Simulation summary

Task: estimate the r2SCAN+rVV10 result for an unsupported 6-cation-layer Hf0.5Zr0.5O2 (001) slab cleaved from the monoclinic P21/c phase (Hf and Zr in alternate planes, 2×1 cell, bare, doped with 2 Dy for Hf and 1 O vacancy per 53 Å² cell, dopants in the second cation layer at the face with the lower vacuum level before doping) (remark: not checked against measurements).
Answer: mean effective coordination number of Dy 5.85, mean bond length of Dy 2.232 Å, mean Bader charge of Dy 2.09 e, shortest distance from Dy to Dy 3.57 Å, shortest distance from Dy to O vacancy 2.00 Å and mean change in the bond vectors far from the dopants 0.06 Å